DFT results

zinc-blende BP, As interstitial defect, charge state -1, free-carrier scattering neglected, defect concentration 1 × 10²⁰ cm⁻³ | HSE06 (partly with r²SCAN force constants) + T-matrix and Boltzmann transport (remark: the same calculation in r2SCAN missed its lab check on dopants that give free carriers; from a small supercell, whose images affect the defect strongly) | thermal conductivity (lattice part, 200 K) 217 W m⁻¹ K⁻¹ | thermal conductivity (lattice part, 400 K) 109 W m⁻¹ K⁻¹ | thermal conductivity (lattice part, 600 K) 79.8 W m⁻¹ K⁻¹
fcc Al Σ7(321)[-111] symmetric tilt GB with Cu solute, Al-site substitution, solute areal density 0.84 nm⁻² | r²SCAN | closest Cu-Al approach 2.49 Å | segregation-induced normal expansion of the grain boundary, relative to the undecorated boundary -0.06 Å
Cl-terminated (-111) surface of monoclinic HfO2 with 9.2 Cl atoms per nm², reaction Hf* + Cl* + C2H6(g) → Hf(C2H5)* + HCl(g) at a top Hf atom (originally bonded to 4 O and 3 Cl), 1.31 nm² supercell | r²SCAN+rVV10 (remark: not checked against measurements; includes the strain of a crowded layer; may include a rearrangement of the surface) | energy change on ligand uptake 1.98 eV
hydrogen interstitial defect in a-In-Ga-O, In/Ga = 3/1, S8 (180-atom structural model) | DD-PBE0 + transition-state theory with r²SCAN prefactors (remark: a learned potential made the glass; the activation energy is too high, to judge by measurements) | log₁₀ Dq (cm² s⁻¹), q = +1, at 100 °C -21.8 | log₁₀ Dq (cm² s⁻¹), q = +1, at 200 °C -17.5 | log₁₀ Dq (cm² s⁻¹), q = +1, at 300 °C -14.7 | log₁₀ Dq (cm² s⁻¹), q = +1, at 400 °C -12.8
wurtzite-structure ZnO with 4.17% of its cation sites occupied by Ca, fully relaxed, single Zn46Ca2O48 SQS | HSE06 (remark: not checked against measurements) | unit-cell parameter a 3.270 Å | cell length c 5.235 Å
amorphous MoO3 surface bearing 4.1 OH groups per square nanometer, a model of the native oxide on Mo metal, full inhibitor layer of acetic acid (bound by AcOH + OH* → C2H3O2* + H2O), 1.46 nm² periodic slab, molecular surface concentration 4.1 nm⁻² | r²SCAN+rVV10 (remark: one patch of a glass that a learned potential made; the full layer is unfavourable at 200 °C and 100 Pa) | widest pinhole diameter upon removal of the most weakly adsorbed molecule 3.4 Å | fractional surface coverage by the molecules' van der Waals spheres 0.68 | largest opening diameter 3.6 Å | mean vertical distance from the surface to the molecules' topmost atoms 1.6 Å
amorphous InGaZnO4 generated with a cooling rate of 270 K/ps, In atom (neighbours O at 2.11, 2.15, 2.18, 2.34 and 2.39 Å; H at 1.91 Å; nearest metal Ga at 2.99 Å; 1.91 Å from the defect) at an O vacancy holding one H (charge 0; as H on metal; the missing O was bonded to 2 In and 2 Zn; nearest metals Zn at 1.9 Å, In at 2.0 Å, In at 2.5 Å, Zn at 2.8 Å and In at 3.5 Å) | r²SCAN (remark: not checked against measurements; a learned potential made the glass; this method's Ga and In couplings were 30 to 70% too small in two measured radicals; the isotropic part lacks core polarization; this form is never the stable one in HSE06) | ¹¹⁵In hyperfine tensor average (Axx + Ayy + Azz)/3 -14.7 MHz | principal ¹¹⁵In hyperfine coupling constant of least magnitude -10.3 MHz | middle eigenvalue of the In-115 hyperfine matrix (ordered by magnitude) -16.7 MHz | largest-magnitude eigenvalue of the In-115 hyperfine matrix -16.9 MHz
gaseous OsBr3, name: osmium tribromide | ωB97X-D3(BJ) | shortest centre–ligand Os–Br bond distance 2.301 Å | longest Os(center)–Br(ligand) distance 2.346 Å | θ_min(Br–Os–Br) 106 ° | max. bond angle Br-Os-Br 148 °
dissociative electron attachment to gas-phase HfCl4(CO) yielding Cl⁻ and HfCl3(CO) | PBE0-D3(BJ)//ωB97X-D3(BJ) (remark: not checked against measurements) | minimum energy thermochemically required for the reaction at 0 K 0.95 eV
otherwise H-covered Si(110), band of the bend of SiH bonded to Ge and two Si (2 modes per cell) at the reacting site before the step SiH2Cl2(g) → SiH2Cl* + Cl* (at two bonded surface atoms (bare Ge and bare Ge)), 1.3 nm² cell | PBEsol (remark: not checked against measurements; rough, from few k-points) | infrared intensity per cell, sum of the two in-plane polarizations 450 km/mol
CH3CH2OH* + F* -> CH3CH2O* + HF* on Mo (110) | RPBE//rev-vdW-DF2 (remark: a lower minimum lies just before the saddle) | transition-state energy relative to the separately adsorbed reactants 0.43 eV
one Zn adatom on free-standing monolayer 1H-MoS2 with one Mo replaced by Nb | rev-vdW-DF2 on r²SCAN+rVV10 geometries (remark: the same calculation in r2SCAN+rVV10 missed its lab check) | adsorption energy at the most stable site, relative to the isolated atom (positive = bound) 0.52 eV | saddle-point energy for passing through, measured from the free-atom limit 4.73 eV | relative energy of the deepest site (zero: adatom on pristine sheet) -0.36 eV | saddle-point energy for permeation through the sheet, relative to an adatom on the pristine sheet 4.89 eV
wurtzite-structure AlN with 16.7% of its cation sites occupied by In, (0001) epitaxial film, -2% biaxial strain, alloy modeled by one Al40In8N48 SQS | LDA (remark: not checked against measurements) | static dielectric constant perpendicular to c at fixed strain 8.40 | static dielectric constant along c at fixed strain 9.73
2×1-reconstructed clean Ge(001), reaction SiH4(g) → SiH3* + H* (dissociative adsorption; SiH3 goes to the Sn atom and H to the Ge atom) at neighbouring atoms of two dimers in one row (bare Ge and bare Sn), 2.56 nm² supercell | r²SCAN+rVV10 | d_Si-Sn (new bond, final state) 2.57 Å | d_H-Ge (new bond, final state) 1.55 Å
TiF4* + AlCl2* → AlCl2F* + TiF3* step on the (110) surface of Al3Ti with Al termination | rev-vdW-DF2 | length of the breaking Ti-F bond in the transition state 2.70 Å | F-Al separation at the saddle point for the nascent bond 2.08 Å | imaginary frequency of the transition state (magnitude, rigid slab) 124 cm-1 | net Bader charge of the adsorbate at the transition state -2.61 e | ZPE correction to Ea,fwd -0.02 eV
gas-phase electron-impact dissociative ionization e + GeHFCl2 → GeFCl2⁺ + H + 2e | B2GP-PLYP-D3(BJ)//ωB97X-D3(BJ) (remark: not checked against measurements) | minimum energy thermochemically required for the reaction at 0 K 12.21 eV